Calculated properties

formula	case	method	remark	result
gaseous TiCl3I⁺	doublet, cation of: trichloroiodotitanium	ωB97X-D3(BJ)	-	Hirshfeld charge on the Ti atom 0.47 e; Hirshfeld charge on each Cl atom 0.01 e; Hirshfeld charge on the I atom 0.50 e; Hirshfeld spin population on the Ti atom -0.01; lowest Hirshfeld spin population on one Cl atom 0.01; highest Hirshfeld spin population on one Cl atom 0.08
I transfer to the surface, SiI₃OC(CH₃)(CHC(CH₃)(O))* → SiI₂OC(CH₃)(CHC(CH₃)(O))* + I*, on Co/Si-terminated CoSi(100)	-	r2SCAN+rVV10//rev-vdW-DF2	the same calculation in rev-vdW-DF2 missed its lab check; the slab's lower magnetic state isn't used	energy of the transition state relative to the gas-phase reactant -2.67 eV
a 3-atom W cluster on Ru(0001), with a quarter layer of O in hcp hollows (2×2)	lowest form found, including any reaction with the surface	r2SCAN+rVV10	this method missed its lab check; it reacts with the surface, and a lower structure may well be missing; the slab's magnetism may be an artefact	binding energy per atom against isolated adatoms (positive if bound) 1.01 eV; energy per atom relative to the bulk metal -0.27 eV; binding energy per atom against free atoms (positive if bound) 8.62 eV
bare W(110) slab	reaction SiH3(NSi2H6) → SiH2(NSi2H6)* + H*, lateral cell area 1.13 nm², under 10 Pa of gas	transition-state theory on optB88-vdW//r2SCAN+rVV10	r2SCAN+rVV10 missed its lab check on sticking probabilities	log10 of the reverse rate constant in s⁻¹ (250 °C) 9.6; log10 of the reaction probability per collision (250 °C) 0.0
AlMe2Cl adsorbed on Si(111), with one CH3 on each top Si atom	adsorbed without dissociation, 0.87/nm²	r2SCAN+rVV10	not checked against measurements; counts from the monomer, though the vapour can be largely dimers	adsorption energy (negative if bound) -0.48 eV
free-standing (112̄0)-cut membrane of corundum-structured Al₂O₃ (R3̄c) comprising 6 cationic layers	indexed in a 4.8 × 4.8 × 13.0 Å basis, double-sided H₂O adsorption, 2 per side per 36 Å² cell	r2SCAN on r2SCAN+rVV10 geometries	not checked against measurements; sensitive to the arrangement of H	magnitude of the difference between its faces' vacuum levels 0.00 eV
gas-phase reaction AsH → As + H	-	ωB97M(2)//PBE0-D3(BJ)	-	bond dissociation enthalpy at 298 K 270.5 kJ/mol
SiI2 adsorbed on Si-terminated ZrSi2(021) (axes c < a < b)	-	rev-vdW-DF2	this method missed its lab check on binding energies	harmonic free energy of adsorption at 10 Pa (200 °C) -1.18 eV; harmonic free energy of adsorption at 10 Pa (300 °C) -0.91 eV; harmonic free energy of adsorption at 10 Pa (400 °C) -0.64 eV
a-InZnO (In:Zn = 1:1)	Zn atom (neighbours O at 1.92, 1.96 and 2.00 Å; H at 1.69 Å; nearest metal Zn at 3.01 Å; 1.69 Å from the defect) at interstitial H (charge -1; as H on metal; nearest metals Zn at 1.7 Å, Zn at 1.8 Å, In at 2.2 Å, Zn at 3.3 Å and Zn at 3.3 Å)	LAK on r2SCAN geometries	such values missed their lab check; a learned potential made the glass; usually not the lowest form at this charge; includes a lasting rearrangement of the glass	quadrupole coupling C_Q of ⁶⁷Zn 8.8 MHz; field-gradient asymmetry η 0.80
a 4-layer stack of H-MoTe2 in AbA BcB AbA BaB stacking	sites lettered from the bottom, anions in capitals	r2SCAN+rVV10	-	spacing between the facing atomic planes of layers 1 and 2 (from the bottom) 3.568 Å; spacing between the facing atomic planes of layers 2 and 3 (from the bottom) 3.566 Å; spacing between the facing atomic planes of layers 3 and 4 (from the bottom) 3.528 Å
Mg atom occupying an Ta site in amorphous Ta₃₆Si₁₄N₅₀	arithmetic mean over sites	r2SCAN	not checked against measurements; a learned potential made the glass; only 1 site gave a value	substitution energy (against bulk Mg and bulk Ta) -0.22 eV
HCl-dosed SiO₂ (0001) surface (α-quartz, initially 9.7 geminal Si-OH per nm²) after adsorption of 0.7 HCl per nm²	removal of one surface atom as H2O(g), 1.44 nm² slab cell	HSE06//r2SCAN+rVV10	not checked against measurements; an upper bound	removal energy (at the easiest site found, with any ligands taken from the surface) 0.74 eV